Calculated properties

Within r2SCAN, LiSiON [P3m1] is found to have a mass per unit volume of 2.85 g/cm³, a decomposition energy (negative if stable) of 102 meV/atom and an atomisation energy per atom of 5.41 eV atom⁻¹.
Within r2SCAN+rVV10, CsMgVO4 [R3] is found to have a highest Γ-point phonon frequency without LO–TO splitting of 940 cm⁻¹, a position of the strongest Raman peak between 120 and 400 cm⁻¹ of 307 cm⁻¹, a Raman efficiency of the most intense line between 120 and 400 cm⁻¹ of 89.8 10⁻⁹ per cm and steradian, a combined scattering efficiency of all Raman peaks from 120 to 400 cm⁻¹ (longitudinal optical phonons omitted) of 142.8 10⁻⁹ per cm and steradian and an integrated intensity of the strongest Raman peak between 120 and 400 cm⁻¹ relative to the whole spectrum of 38 %.
MgWO4 (magnesium tungsten oxide) [C2/m] was studied in the Bethe-Salpeter equation (on r2SCAN's bands), where its S_1 exciton binding energy (BSE) equals 1.073 eV, its energy of the first bright exciton relative to the lowest singlet exciton equals 0.000 meV, its total oscillator strength of the first bright excitonic transition equals 0.29 per nm³, its first bright exciton's oscillator strength in its most strongly absorbed polarisation equals 0.9 per nm³ and its singlet–triplet energy gap ΔE_ST equals 158.5 meV.
Within r2SCAN, NaLiPb2Te3 [R3m] is found to have an average volume per atom of 32.8 Å^3/atom.